At the HSEsol level, CuBeP (F-43m, No. 216) shows a computed least direct gap of 2.27 eV, a density of 4.60 g/cm³ and an energy above competing phases of 72 meV/atom.